Computed values

PBEsol predicts that RbNa2P (No. 225) has a bulk modulus of 24 GPa.
ωB97X gives GaAl2As2Sb (No. 44) (+2.4% biaxial strain in the (010) plane) a calculated band gap of 5.59 eV.